Within LDA, monoclinic manganese phosphorus trisulfide (C2/m, No. 12) (+0.75% uniaxial strain along [010]) is found to have a net moment of 0.0 μB per atom.
monoclinic RuCo4Cu (C2/m, No. 12) (+2.4% uniaxial strain along [100]) was studied in PBE, where its net moment equals 1.1 μB per atom.
Fe7W (Im-3m) (+2.25% shear strain between [110] and [001]) was studied in LDA, where its net moment equals 1.7 μB per atom.
Within revPBE, rhombohedral TiBiSc2O6 (R3, No. 146) is found to have a net moment of 0.1 μB per atom.
orthorhombic Sr4VNbO8 (Cmmm, No. 65) was studied in r2SCAN, where its net moment equals 0.0 μB per atom.
NiAs-type chromium antimonide (at 15 GPa) was studied in PBEsol, where its net moment equals 1.1 μB per atom.
Within r2SCAN, tetragonal KMnAs (P4/nmm, No. 129) is found to have a net moment of 0.0 μB per atom.
BaY2FeO5 (Immm) was studied in LDA+U, where its net moment equals 0.4 μB per atom.
orthorhombic Ni7Zn5B3 (Pmma, No. 51) was studied in PBE, where its net moment equals 0.0 μB per atom.
Within PBE, tetragonal CsMn2P2 (I4/mmm, No. 139) (-2.25% biaxial strain in the (110) plane, other dimensions held) is found to have a net moment of 0.7 μB per atom.
Within PBEsol, CoPtNiAl3 (Amm2) is found to have a net moment of 0.1 μB per atom.
Within HSE03, tetragonal PrBiTe2Cl2 (P4mm, No. 99) is found to have a net moment of 0.3 μB per atom.
orthorhombic Fe2PtNi (Pmmm, No. 47) (+1.2% uniaxial strain along [010]) was studied in PBEsol, where its net moment equals 1.6 μB per atom.
orthorhombic VWO5 (Amm2, No. 38) was studied in r2SCAN, where its net moment equals 0.1 μB per atom.
Within PBE+U, CdFeTi2O6 (Pmc21) is found to have a net moment of 0.0 μB per atom.
Fe7NiB4 (Amm2) (at 2.5 GPa) was studied in PBE, where its net moment equals 1.1 μB per atom.